Computed values

1. gas-phase ligand exchange between NiCl2 and AlH3 to form NiHCl and AlH2Cl: collision-limit rate theory on PBE0-D3(BJ)//ωB97X-D3(BJ) (remark: not checked against measurements; no saddle was found, and the real rate may be far lower; the pair may be trapped as a complex) upper bound on log10(k∞/cm³ molecule⁻¹ s⁻¹) at 100 °C -9.3, upper bound on log10(k∞/cm³ molecule⁻¹ s⁻¹) at 200 °C -9.3, upper bound on log10(k∞/cm³ molecule⁻¹ s⁻¹) at 300 °C -9.3, upper bound on log10(k∞/cm³ molecule⁻¹ s⁻¹) at 400 °C -9.2